Simulation summary

Q: What does DFT (r2SCAN) give for a Ga atom (bonded to 5 O; 3.80 Å from the defect) at an O vacancy holding one H (charge -1; as H on metal; the missing O was bonded to 3 Ga; nearest metals Ga at 1.5 Å, Ga at 1.7 Å, Ga at 2.2 Å, Ga at 2.9 Å and Ga at 3.4 Å) in amorphous Ga2O3 (remark: not checked against measurements; a learned potential made the glass; metals trap two of the electrons, and in HSE06 such forms are almost never as stable as charge +1; includes a lasting rearrangement of the glass; without the cell's charged background, about 0.2 eV higher per unit of positive charge; with the core hole its sign may differ)?
A: The initial-state Ga 1s core-level binding energy shift relative to the Ga average in the defect-free film is -0.28 eV and the initial-state Ga 1s core-level shift (CLS) from the same atom's binding energy in the pristine structure is -0.16 eV.